First-principles data

crystal; symmetry; case; theory; calculated band gap [eV]; expt.
Sc4PtNi2Al; R-3m; -1.5% biaxial strain in the (0001) plane; SG4; 0.00; -
MoTa2SnSe8; P2/m; -; DFT-HSE06; 0.00; -
Mg4S7Sn3; Imm2; 1 GPa; DFT-HSE06; 0.57; -
BaSrTl4Te4; P2/m; -; revM06; 2.85; -
B2NP; I-42d; -; TASK; 2.91; -
SnTe3; P4/nmm; relaxed from P4/nmm; DFT (LDA); 0.00; -
GdKTe2; R-3m; -; PBEsol+U+SOC; 0.68; -
C6H4F4Br2N2; P-1; -; PBEsol+D3(BJ); 3.09; -
GaO8Pb4Ta; Cmmm; at the lattice parameters of Ba4GaTaO8; DFT-HSE06; 2.87; -
O5Sn2Zn; C2/c; at the lattice parameters of ZnGe2O5; GW (G₀W₀@r²SCAN); 3.73; -
TaCo4Al5; P4/mmm; +1% biaxial strain in the (001) plane, other dimensions held; DFT-PBEsol; 0.00; -
BrH3Sn; Cmc21; -; rVV10; 3.24; -
A15 Nb3Sn; Pm-3n; +2.4% uniaxial strain along [001]; DFT (LDA); 0.00; unstrained Nb3Sn (A15, Pm-3n): band gap = 0 eV (a metal, no gap)
SSeTe2Ti2; R3m; -; DFT-HSE06; 0.76; -
Ba2O3V; C2/m; at the lattice parameters of Sr2VO3; HISS; 2.18; -
AlPd7; Fm-3m; -; DFT-HSE06; 0.00; -